Computed values

1. Sn2HgS3 (space group #139), (001) surface, 17.7-Å-thick slab: DFT (PBEsol) surface formation energy 0.31 J/m^2
2. Cs2SeCl6 (space group #225), (110) surface, 10.9-Å-thick slab: MS0 (remark: doubtful: it includes the strain energy of another functional's geometry) surface formation energy 0.11 J/m^2
3. ScZrZn2 (space group #225), (110) surface, 11.6-Å-thick slab: DFT (r2SCAN) surface formation energy 1.56 J/m^2
4. Sc4PtCu2Al (space group #166), (11-20) surface, 9.2-Å-thick slab: hybrid DFT (HSE06) (remark: doubtful: it includes the strain energy of another functional's geometry) surface formation energy 1.34 J/m^2
5. Ba2O (space group #129), (100) surface, 10.1-Å-thick slab: AM05 (remark: doubtful: it includes the strain energy of another functional's geometry) surface formation energy 0.36 J/m^2
6. Ti4CuGa5 (space group #83), (110) surface, 17.5-Å-thick slab: MS0 (remark: doubtful: it includes the strain energy of another functional's geometry) surface formation energy 2.20 J/m^2
7. KVCl6 (space group #216), (110) surface, 13.6-Å-thick slab: DFT (LDA) (remark: doubtful: it includes the strain energy of another functional's geometry) surface formation energy 0.10 J/m^2
8. ScTiGe4 (space group #38), (010) surface, 9.3-Å-thick slab: DFT (PBEsol) (remark: doubtful: the cell's symmetry or starting geometry may have kept it from a lower structure) surface formation energy 1.67 J/m^2
9. CsAlH2 (space group #63), (100) surface, 14.8-Å-thick slab: vdW-DF3-opt2 (remark: doubtful: it includes the strain energy of another functional's geometry) surface formation energy 0.41 J/m^2
10. Zr4N5 (space group #12), (001) surface, 20.4-Å-thick slab: rMS-RPBEl (remark: doubtful: it includes the strain energy of another functional's geometry) surface formation energy 1.16 J/m^2
11. ScHf5C6 (space group #12), (010) surface, 14.7-Å-thick slab: hybrid DFT (HSE06) (remark: doubtful: it includes the strain energy of another functional's geometry) surface formation energy 3.71 J/m^2
12. NiCu3Al3 (space group #160), (11-20) surface, 5.4-Å-thick slab: SevenNet-0 (machine-learned potential) surface formation energy 1.26 J/m^2
13. CrNi5 (space group #189), (10-10) surface, 3.7-Å-thick slab: hybrid DFT (HSE06) (remark: doubtful: it includes the strain energy of another functional's geometry) surface formation energy 1.53 J/m^2
14. Ti2Ta2Zn (space group Fmmm), (100) surface, 5.2 Å film: hybrid DFT (HSE06) (remark: doubtful: it includes the strain energy of another functional's geometry) surface formation energy 2.22 J/m^2
15. ZrCoNiZn (space group #216), (110) surface, 8.5-Å-thick slab: OFR2 (remark: doubtful: it includes the strain energy of another functional's geometry) surface formation energy 1.81 J/m^2
16. CrB-type YGe, (100) surface, 8.5-Å-thick slab: DFT (r2SCAN) surface formation energy 1.62 J/m^2
17. Hf2VC3 (space group I4/mmm), (001) surface, 13.3 Å film: optB88-vdW (remark: doubtful: it includes the strain energy of another functional's geometry) surface formation energy 1.80 J/m^2
18. Ca2Cu2Sn (space group #15), (010) surface, 11.2-Å-thick slab: HISS (remark: doubtful: it includes the strain energy of another functional's geometry) surface formation energy 0.81 J/m^2
19. Ga2BiSbO8 (space group Cmmm), (010) surface, 10.0 Å film: SevenNet-0 (machine-learned potential) surface formation energy 0.34 J/m^2
20. antifluorite Rb2O, (110) surface, 4.7-Å-thick slab: TM (remark: doubtful: it includes the strain energy of another functional's geometry) surface formation energy 0.28 J/m^2
21. SrLa2P (space group #160), (11-20) surface, 4.1-Å-thick slab: MACE-MPA-0 (machine-learned potential) surface formation energy 0.62 J/m^2
22. Ag2CrO2 (space group #164), (10-10) surface, 7.6-Å-thick slab: hybrid DFT (HSE06) (remark: doubtful: it includes the strain energy of another functional's geometry) surface formation energy 1.00 J/m^2
23. La3Cu (space group #44), (100) surface, 3.6-Å-thick slab: r2SCAN+SOC (remark: doubtful: it includes the strain energy of another functional's geometry) surface formation energy 0.94 J/m^2
24. CoPtCu4 (space group #164), (11-20) surface, 7.8-Å-thick slab: DFT (PBEsol) surface formation energy 2.03 J/m^2